formula & space group & case & theory & remark & result & measured \\
\hline
trigonal Sn$_{2}$PtS$_{5}$Se & P3m1 & - & PET-OMat-S+D3(BJ) (machine-learned potential) & - & elastic constant C44 11.66 GPa; Poisson's ratio (Hill average) 0.256 & - \\
tetragonal PbSiGe$_{2}$ & P-4m2 & keeping the SnSiGe$_{2}$ lattice & GGA-PBEsol & doubtful: differences from other cells or methods may come from unequal k-meshes, smearings or other settings & elastic constant C44 32.44 GPa; Poisson's ratio (Hill average) 0.322; longitudinal speed of sound in a polycrystal 4.081 km/s; transverse speed of sound in a polycrystal 2.092 km/s; elastic Debye temperature 239.8 K & - \\
tetragonal SrMnAsBi & I4/mmm & - & PET-OMat-S (machine-learned potential) & - & elastic constant C44 15.54 GPa; Poisson's ratio (Hill average) 0.047; longitudinal speed of sound in a polycrystal 2.596 km/s; transverse speed of sound in a polycrystal 1.790 km/s; elastic Debye temperature 193.1 K & - \\
trigonal In$_{2}$GaSb$_{3}$ & P3m1 & - & GGA-PBE & - & elastic constant C44 18.64 GPa; Poisson's ratio (Hill average) 0.276; Vickers hardness (empirical estimate) 3.068 GPa; longitudinal speed of sound in a polycrystal 3.502 km/s; transverse speed of sound in a polycrystal 1.949 km/s; elastic Debye temperature 198.7 K & - \\
rhombohedral VTaCSi & R3m & - & MACE-MPA-0 (machine-learned potential) & - & elastic constant C44 27.89 GPa; Poisson's ratio (Hill average) 0.377; longitudinal speed of sound in a polycrystal 5.247 km/s; transverse speed of sound in a polycrystal 2.331 km/s; elastic Debye temperature 333.0 K & - \\
tetragonal ordered Ta$_{0.8}$Nb$_{0.2}$C & I4/mmm & - & PET-OMAD-S (machine-learned potential) & - & elastic constant C44 106.8 GPa; Poisson's ratio (Hill average) 0.284; longitudinal speed of sound in a polycrystal 6.160 km/s; transverse speed of sound in a polycrystal 3.384 km/s; elastic Debye temperature 505.7 K & - \\
trigonal In$_{2}$AlAs$_{3}$ & P3m1 & keeping the In$_{2}$GaAs$_{3}$ lattice & SevenNet-0 (machine-learned potential) & - & elastic constant C44 18.15 GPa; Poisson's ratio (Hill average) 0.309; longitudinal speed of sound in a polycrystal 3.978 km/s; transverse speed of sound in a polycrystal 2.090 km/s; elastic Debye temperature 229.9 K & - \\
rhombohedral AlInO$_{3}$ & R3c & - & MACE-MPA-0 (machine-learned potential) & - & elastic constant C44 84.41 GPa; Poisson's ratio (Hill average) 0.269; longitudinal speed of sound in a polycrystal 6.955 km/s; transverse speed of sound in a polycrystal 3.909 km/s; elastic Debye temperature 590.3 K & - \\
rhombohedral ordered In$_{0.5}$Ga$_{0.5}$AlO$_{3}$ & R3 & - & SevenNet-l3i5 (machine-learned potential) & - & elastic constant C44 76.99 GPa; Poisson's ratio (Hill average) 0.296; longitudinal speed of sound in a polycrystal 7.575 km/s; transverse speed of sound in a polycrystal 4.077 km/s; elastic Debye temperature 626.9 K & - \\
tetragonal Pb$_{4}$SnSe$_{5}$ & I4/mmm & - & GGA-PBE & - & elastic constant C44 18.34 GPa; Poisson's ratio (Hill average) 0.247; longitudinal speed of sound in a polycrystal 3.386 km/s; transverse speed of sound in a polycrystal 1.962 km/s; elastic Debye temperature 208.7 K & - \\
trigonal LaAgOSe & P3m1 & - & SevenNet-l3i5+D3(BJ) (machine-learned potential) & - & elastic constant C44 6.59 GPa; Poisson's ratio (Hill average) 0.416; longitudinal speed of sound in a polycrystal 3.632 km/s; transverse speed of sound in a polycrystal 1.378 km/s; elastic Debye temperature 163.4 K & - \\
rhombohedral ordered Mg$_{0.6}$Zn$_{0.4}$O & R-3m & - & SevenNet-l3i5+D3(BJ) (machine-learned potential) & - & elastic constant C44 75.87 GPa & - \\
cubic Ni$_{3}$Sb & Pm-3m & - & GGA-PBE & - & elastic constant C44 66.31 GPa; Poisson's ratio (Hill average) 0.333; longitudinal speed of sound in a polycrystal 5.116 km/s; transverse speed of sound in a polycrystal 2.558 km/s; elastic Debye temperature 363.1 K & - \\
Pt & - & - & LAK & - & elastic constant C44 37.64 GPa & C44 76.5 GPa (single crystal, 300 K) \\
cubic LiCrRu$_{2}$ & Fm-3m & - & r²SCAN & - & elastic constant C44 86.00 GPa; Poisson's ratio (Hill average) 0.336; longitudinal speed of sound in a polycrystal 6.143 km/s; transverse speed of sound in a polycrystal 3.051 km/s; elastic Debye temperature 442.6 K & - \\
tetragonal HfTaNb$_{2}$N$_{4}$ & P4/mmm & - & SevenNet-0 (machine-learned potential) & - & elastic constant C44 33.60 GPa; Poisson's ratio (Hill average) 0.381; longitudinal speed of sound in a polycrystal 5.759 km/s; transverse speed of sound in a polycrystal 2.524 km/s; elastic Debye temperature 376.3 K & - \\
TiInN2 & P4/mmm & on the lattice of HfTiN2 & PET-OMat-S (machine-learned potential) & - & elastic constant C44 72.97 GPa; Poisson's ratio (Hill average) 0.336; longitudinal speed of sound in a polycrystal 7.269 km/s; transverse speed of sound in a polycrystal 3.612 km/s; elastic Debye temperature 546.4 K & - \\
rhombohedral BiSbTe$_{3}$ & R3m & - & PET-OMAD-S+D3(BJ) (machine-learned potential) & - & elastic constant C44 38.58 GPa; Poisson's ratio (Hill average) 0.306 & - \\
tetragonal PtCdInZn & P4mm & - & MACE-MPA-0 (machine-learned potential) & - & elastic constant C44 32.14 GPa; Poisson's ratio (Hill average) 0.383 & - \\
GaBAsSb & R3m & - & PET-OMat-S (machine-learned potential) & - & elastic constant C44 41.99 GPa; Poisson's ratio (Hill average) 0.233; Vickers hardness (empirical estimate) 7.261 GPa; longitudinal speed of sound in a polycrystal 5.025 km/s; transverse speed of sound in a polycrystal 2.965 km/s; elastic Debye temperature 354.3 K & - \\
trigonal ordered Ga$_{0.625}$Al$_{0.375}$Se & P3m1 & - & PET-OMAD-S+D3(BJ) (machine-learned potential) & - & elastic constant C44 13.07 GPa & - \\
YAlN2 & P3m1 & - & MACE-MPA-0 (machine-learned potential) & - & elastic constant C44 11.31 GPa; Poisson's ratio (Hill average) 0.409; longitudinal speed of sound in a polycrystal 6.256 km/s; transverse speed of sound in a polycrystal 2.450 km/s; elastic Debye temperature 339.9 K & - \\
tetragonal Ca$_{3}$In$_{2}$ & P4/mbm & - & SevenNet-l3i5 (machine-learned potential) & - & elastic constant C44 19.06 GPa; Poisson's ratio (Hill average) 0.323; longitudinal speed of sound in a polycrystal 3.583 km/s; transverse speed of sound in a polycrystal 1.833 km/s; elastic Debye temperature 192.3 K & - \\
tetragonal SrBaRhO$_{4}$ & I4mm & - & MACE-MPA-0 (machine-learned potential) & - & elastic constant C44 38.86 GPa & - \\